Calculated properties

Calculations on Ca₂TiNbSe₆ (space group P3̄m1, No. 164) with PET-OMAD-S (machine-learned potential) yield a ΔEf of -1.16 eV per atom. Calculations on hcp Ti with PBEsol yield a θD^el of 401.2 K. When it is measured, the Debye temperature is 420 K (α, calorimetric).